Calculated properties

ωB97X-D3(BJ) run on the gas-phase addition CrO2Cl2 + NH3 → CrO(NH2)(OH)Cl2 (remark: a species has a lower, rearranged form) finished: Hirshfeld partial charge on Cr in the reaction product = 0.69 e